Calculations on Sn3Ge2SiC2 in Pm with PET-OMat-S (machine-learned potential) (remark: doubtful: the cell and its end members may not have kept one structure) yield a mixing energy relative to Ge5SiC2 and Sn5SiC2 in the Pm structure of 51.97 meV/atom.